Simulation summary

With r²SCAN+rVV10, we obtain for an Cu adatom at a close-packed step on Cu(100) with Mn at alternate step-edge sites (remark: this method missed its lab check on barriers; the added element's arrangement is assumed) a terrace hopping barrier, upper terrace of 0.638 eV, an Ed for hopping along the lower side of the step edge of 0.461 eV, a step-down diffusion barrier via the hopping mechanism, relative to the upper-edge site of 0.825 eV, a saddle-point energy for hopping down the step relative to the terrace-diffusion saddle point of 0.248 eV, a step-descent barrier by exchange, from the upper step edge of 0.452 eV and an Ehrlich–Schwöbel barrier via atomic exchange (saddle-point energy at the step minus that on the terrace) of -0.124 eV.
With RPBE, we obtain for a single Ti adatom at a close-packed step of Mo(110) (remark: the same calculation in r2SCAN+rVV10 missed its lab check on barriers) a terrace hopping barrier, upper terrace of 0.336 eV, an Ed for hopping along the lower side of the step edge of 0.450 eV, a step-down diffusion barrier via the hopping mechanism, relative to the upper-edge site of 1.249 eV, a saddle-point energy for hopping down the step relative to the terrace-diffusion saddle point of 1.242 eV, a step-descent barrier by exchange, from the upper step edge of 0.817 eV and an Ehrlich–Schwöbel barrier via atomic exchange (saddle-point energy at the step minus that on the terrace) of 0.810 eV.
Calculations on a single Cu adatom at a square-microfacet (A-type) step on the Rh(111) surface with RPBE (remark: the same calculation in r2SCAN+rVV10 missed its lab check on barriers) yield a terrace hopping barrier, upper terrace of 0.098 eV, an Ed for hopping along the lower side of the step edge of 0.426 eV, a step-down diffusion barrier via the hopping mechanism, relative to the upper-edge site of 0.328 eV, a saddle-point energy for hopping down the step relative to the terrace-diffusion saddle point of 0.251 eV, a step-descent barrier by exchange, from the upper step edge of 0.785 eV and an Ehrlich–Schwöbel barrier via atomic exchange (saddle-point energy at the step minus that on the terrace) of 0.708 eV.
Calculations on a lone iridium adatom at an A step on Ir(111) whose edge has bismuth in every second site with RPBE (remark: the same calculation in r2SCAN+rVV10 missed its lab check on barriers; the adatom is metastable, as it's lower once it enters or rearranges the surface; it may sink or react before it hops; the added element's arrangement is assumed) yield a terrace hopping barrier, upper terrace of 0.339 eV and an Ed for hopping along the lower side of the step edge of 0.800 eV.
With r²SCAN+rVV10, we obtain for a single Al adatom at an A step (with a square microfacet) of Ru(0001) (remark: this method missed its lab check on barriers; the slab's magnetism may be an artefact) a terrace hopping barrier, upper terrace of 0.208 eV, an Ed for hopping along the lower side of the step edge of 0.681 eV, a step-down diffusion barrier via the hopping mechanism, relative to the upper-edge site of 0.357 eV, a saddle-point energy for hopping down the step relative to the terrace-diffusion saddle point of 0.421 eV, a step-descent barrier by exchange, from the upper step edge of 0.515 eV and an Ehrlich–Schwöbel barrier via atomic exchange (saddle-point energy at the step minus that on the terrace) of 0.579 eV.
Calculations on a Cu monomer at a close-packed step on Al(100) with DFT (PBEsol) (remark: the same calculation in r2SCAN+rVV10 missed its lab check on barriers) yield a terrace hopping barrier, upper terrace of 1.021 eV, an Ed for hopping along the lower side of the step edge of 0.626 eV, a step-down diffusion barrier via the hopping mechanism, relative to the upper-edge site of 1.171 eV, a saddle-point energy for hopping down the step relative to the terrace-diffusion saddle point of 0.140 eV, a step-descent barrier by exchange, from the upper step edge of 0.569 eV and an Ehrlich–Schwöbel barrier via atomic exchange (saddle-point energy at the step minus that on the terrace) of -0.463 eV.
Calculations on an Ir monomer at a close-packed step on W(110) with DFT (PBEsol) (remark: the same calculation in r2SCAN+rVV10 missed its lab check on barriers) yield a terrace hopping barrier, upper terrace of 0.985 eV, an Ed for hopping along the lower side of the step edge of 0.708 eV, a step-down diffusion barrier via the hopping mechanism, relative to the upper-edge site of 1.273 eV, a saddle-point energy for hopping down the step relative to the terrace-diffusion saddle point of 0.532 eV, a step-descent barrier by exchange, from the upper step edge of 1.385 eV and an Ehrlich–Schwöbel barrier via atomic exchange (saddle-point energy at the step minus that on the terrace) of 0.645 eV.
Calculations on a lone Pt adatom at an A-type step edge on the Pt(111) surface with RPBE (remark: the same calculation in r2SCAN+rVV10 missed its lab check on barriers) yield a terrace hopping barrier, upper terrace of 0.264 eV, an Ed for hopping along the lower side of the step edge of 0.786 eV, a step-down diffusion barrier via the hopping mechanism, relative to the upper-edge site of 0.355 eV, a saddle-point energy for hopping down the step relative to the terrace-diffusion saddle point of -0.166 eV, a step-descent barrier by exchange, from the upper step edge of 0.312 eV and an Ehrlich–Schwöbel barrier via atomic exchange (saddle-point energy at the step minus that on the terrace) of -0.208 eV.